Computed values

r²SCAN gives Cu2MgSiSe4 (Pmn21) a shear modulus of 26 GPa and an E-modulus of 68 GPa. r²SCAN+rVV10 gives Sr3GaN3 (P63/m) a shear modulus of 43 GPa and an E-modulus of 107 GPa. r²SCAN gives DyNi2Ga (Pmma) a shear modulus of 52 GPa and an E-modulus of 135 GPa. r²SCAN+rVV10 gives SmPdHg (P-62m) a shear modulus of 28 GPa and an E-modulus of 78 GPa. PBEsol predicts that ZrRh2Au (P4/mmm) has a shear modulus of 101 GPa and an E-modulus of 262 GPa. r²SCAN+rVV10 gives Sr4Pt (Cmce) a shear modulus of 10 GPa and an E-modulus of 24 GPa. r²SCAN+rVV10 gives Na5WO4N (Cmc21) a shear modulus of 39 GPa and an E-modulus of 98 GPa. r²SCAN gives SrHgAl (Imm2) a shear modulus of 31 GPa and an E-modulus of 77 GPa. r²SCAN predicts that Ta4GaSi (P4/mcc) has a shear modulus of 128 GPa and an E-modulus of 320 GPa. r²SCAN gives Hf5TiC6 (C2/m) a shear modulus of 191 GPa and an E-modulus of 455 GPa. r²SCAN predicts that La2GeAs (Cmcm) has a shear modulus of 38 GPa and an E-modulus of 95 GPa. r²SCAN+U gives La3VO6 (Cmc21) a shear modulus of 45 GPa and an E-modulus of 120 GPa. r²SCAN+rVV10 predicts that K2SrAu4 (R-3m) has a shear modulus of 5 GPa and an E-modulus of 14 GPa. r²SCAN gives AlN (aluminum nitride) (Fm-3m) a shear modulus of 240 GPa and an E-modulus of 558 GPa. When AlN (P63mc) is measured, the shear modulus is 131 GPa. When AlN (wurtzite, P63mc) is measured, the Young's modulus is 300 GPa (ceramic). r²SCAN+rVV10 gives HfMo2 (P63/mmc) a shear modulus of 69 GPa and an E-modulus of 187 GPa. r²SCAN gives FeSi4P4 (P1) a shear modulus of 100 GPa and an E-modulus of 235 GPa. r²SCAN+rVV10 predicts that CuSn2Sb3 (R3m) has a shear modulus of 15 GPa and an E-modulus of 43 GPa. r²SCAN+U+rVV10 predicts that FeN3O3Cl (P63mc) has a shear modulus of 5 GPa and an E-modulus of 13 GPa. r²SCAN+U predicts that SrV2O5 (Pmmn) has a shear modulus of 46 GPa and an E-modulus of 113 GPa. LDA gives PaIn (P4/mmm) a shear modulus of 63 GPa and an E-modulus of 154 GPa. r²SCAN+rVV10 gives Sc5SiTe4 (I4/m) a shear modulus of 40 GPa and an E-modulus of 99 GPa. r²SCAN+rVV10 predicts that pyrochlore lanthanum hafnate (Fd-3m) has a shear modulus of 96 GPa and an E-modulus of 244 GPa. r²SCAN predicts that Cu2InGaSe4 (I-4) has a shear modulus of 27 GPa and an E-modulus of 72 GPa. r²SCAN+rVV10 gives LiSc4O5 (I4/m) a shear modulus of 118 GPa and an E-modulus of 291 GPa.